Calculations on the gas-phase reaction InMe3(py) → InMe3 + pyridine (py: pyridine) with ωB97M(2)//PBE0-D3(BJ) (remark: this method missed its lab check) yield a ΔH_diss(298 K) of the bond of 74.4 kJ mol⁻¹.

With r2SCAN-D4//PBE0-D3(BJ), we obtain for the gas-phase reaction SiF3(iPr-amd) → SiF3 + iPr-amd (iPr-amd: N,N'-diisopropylacetamidinato) (remark: not checked against measurements) a ΔH_diss(298 K) of the bond of 433.4 kJ mol⁻¹.